Calculated properties

beta-trisilicon tetranitride, Si-site Al neighboring a Si-on-N antisite defect, charge +2, C1 symmetry, atom: the defect's Al, with 4 N as neighbours | r²SCAN | Einstein frequency along the stiffest axis (all other atoms fixed) 567 cm^-1 | middle principal Einstein frequency of the atom with the rest of the lattice held fixed 488 cm^-1 | Einstein wavenumber along the softest principal axis (all other atoms fixed) 358 cm^-1
alpha-quartz SiO2 (space group P3221), N on O's site next to P on Si's site, charge 0, C1 symmetry, atom: the defect's P, with 1 N and 3 O as neighbours | r²SCAN | Einstein frequency along the stiffest axis (all other atoms fixed) 836 cm^-1 | middle principal Einstein frequency of the atom with the rest of the lattice held fixed 681 cm^-1 | Einstein wavenumber along the softest principal axis (all other atoms fixed) 652 cm^-1
4H-carborundum, Si self-interstitial, 4H polytype, charge +2, C3v symmetry, atom: the defect's Si, with 3 C and 6 Si as neighbours | r²SCAN | Einstein frequency along the stiffest axis (all other atoms fixed) 534 cm^-1 | middle principal Einstein frequency of the atom with the rest of the lattice held fixed 534 cm^-1 | Einstein wavenumber along the softest principal axis (all other atoms fixed) 478 cm^-1
diamond cubic Si (space group Fd-3m), Sn on Si's site next to interstitial N, charge -1, Cs symmetry, atom: the defect's N, with 3 Si as neighbours | r²SCAN | Einstein frequency along the stiffest axis (all other atoms fixed) 826 cm^-1 | middle principal Einstein frequency of the atom with the rest of the lattice held fixed 673 cm^-1 | Einstein wavenumber along the softest principal axis (all other atoms fixed) 277 cm^-1
m-hafnium(IV) oxide, O-site C neighboring O-site S, charge -2, at a 4-fold site of O and a 3-fold site of O, C1 symmetry, atom: the defect's C, with 4 Hf and 1 O as neighbours | r²SCAN | Einstein frequency along the stiffest axis (all other atoms fixed) 822 cm^-1 | middle principal Einstein frequency of the atom with the rest of the lattice held fixed 677 cm^-1 | Einstein wavenumber along the softest principal axis (all other atoms fixed) 635 cm^-1